{"compound": "bare C54-TiSi2(001)", "system": "etch step SF6(g) → 3 F (each on 1 Ti) + SF3 (on 1 Si) (SF6 breaking its S-F bond), 1.57 nm² surface cell", "method": "r2SCAN+rVV10", "remark": "the surface is metastable, as it has a lower form", "zero-point correction to the reaction energy (from the separated reactants to the product) [eV]": -0.16}
{"compound": "Si(100)(2×1)-Cl, one Cl atop each dimer atom", "system": "etch step (*Si)2SiCl2 + Cl(g) → (*Si)SiCl3 + *Si• (Cl• breaking the Si-Si back bond; once the site has reacted with 1 Cl2), 1.18 nm² surface cell", "method": "r2SCAN+rVV10", "remark": "includes the strain of a crowded layer; the path was followed in a higher electronic state; without the halogen atom's spin-orbit coupling", "zero-point correction to the reaction energy (from the separated reactants to the product) [eV]": 0.04}